[DFT-HSE06] BaNiO3 (space group P63mc), -1% biaxial strain in the (10-10) plane: calculated bandgap = 3.01 eV